Calculated properties

HfB$_{2}$(10-11) contact on Lu$_{2}$SiO$_{5}$(20-1) / r2SCAN+rVV10 with HSE06 band edges (remark: this method failed a lab check: a barrier's change between two metals on one substrate) / n-type Schottky barrier height: 2.57 eV / p-type Schottky barrier height: 3.95 eV
Pt(111) contact on SbI$_{3}$(0001) / r2SCAN+rVV10 with HSE06 band edges (remark: this method failed a lab check: a barrier's change between two metals on one substrate) / n-type Schottky barrier height: 0.62 eV / p-type Schottky barrier height: 1.57 eV
TaPd2 on AlGaN2(0001) / r2SCAN with HSE06 band edges (remark: this method failed its lab check) / n-type Schottky barrier height: 1.06 eV / p-type Schottky barrier height: 3.12 eV
V$_{5}$Si$_{3}$ on an InAlP$_{2}$(110) substrate / r2SCAN with HSE06 band edges (remark: this method failed its lab check) / n-type Schottky barrier height: 1.15 eV / p-type Schottky barrier height: 1.09 eV
Mo$_{2}$C on a GaAs(100) substrate / r2SCAN with HSE06 band edges (remark: this method failed a lab check: a barrier's change between two contacts on one III–V crystal; this method failed a lab check: a barrier's change between two nitrides or other such compounds on Si or Ge) / n-type Schottky barrier height: 0.67 eV / p-type Schottky barrier height: 0.56 eV
Pd$_{2}$Si(0001) contact on rhombohedral MoS$_{2}$(0001) / r2SCAN+rVV10 with HSE06 band edges (remark: this method failed a lab check: a barrier's change between two metals on one substrate) / n-type Schottky barrier height: 0.45 eV / p-type Schottky barrier height: 0.96 eV
1L h-BN on a Nb(110) electrode / r2SCAN+rVV10 with HSE06 band edges / n-type Schottky barrier height: 1.882 eV / p-type Schottky barrier height: 3.738 eV
VNi$_{3}$ on a diamond(111) substrate / r2SCAN with HSE06 band edges (remark: this method failed its lab check) / n-type Schottky barrier height: 4.45 eV / p-type Schottky barrier height: 0.85 eV